DFT results

* H-Si(111) surface with each top Si atom singly terminated, etch step (*Si)GeH(OH)2 → *Si(OH) + GeH(OH)(g) (GeH(OH) leaving), computational cell spanning 1.15 nm² in the surface plane: r²SCAN+rVV10 Si-O distance at the transition state (a bond that the reaction forms) 2.04 Å, Ge-O distance at the transition state (a bond that the reaction breaks) 1.95 Å, Ge-Si distance at the transition state (a bond that the reaction breaks) 2.45 Å
* α-cristobalite SiO2(101) with 4.9 single silanols per nm², etch step (*CH2)SiF2(CH3) + H2O(g) → *CH3 + SiF2(CH3)(OH)(g) (H2O breaking the last Si-C back bond), 1.63 nm² cell: r²SCAN+rVV10 Si-O distance at the transition state (a bond that the reaction forms) 1.76 Å, C-H distance at the transition state (a bond that the reaction forms) 1.47 Å, O-H distance at the transition state (a bond that the reaction breaks) 1.14 Å, Si-C distance at the transition state (a bond that the reaction breaks) 2.32 Å, lower bound on the transition state's imaginary frequency 1064 cm-1
* amorphous Si3N4 with 4.3 NH2 and 4.3 NH per nm², etch step (*N)2SiF2 + H2O(g) → (*N)SiF2(OH) + *NH (H2O breaking the Si-N back bond; once the site has reacted with 1 HF; the site also has a dative bond to *NH), at the Si that starts bonded to F at 1.64, F at 1.68, N at 1.86, N at 1.96 and N at 1.97 Å, whose 1.96 Å bond breaks, 1.16 nm² cell: r²SCAN+rVV10 (remark: one patch of a glass that a learned potential made; one site of one small amorphous model; the saddle covers only a later part of the step; the surface is metastable, as it has a lower form) Si-O distance at the transition state (a bond that the reaction forms) 2.12 Å, N-H distance at the transition state (a bond that the reaction forms) 1.45 Å, O-H distance at the transition state (a bond that the reaction breaks) 1.11 Å, Si-N distance at the transition state (a bond that the reaction breaks) 2.69 Å, lower bound on the transition state's imaginary frequency 394 cm-1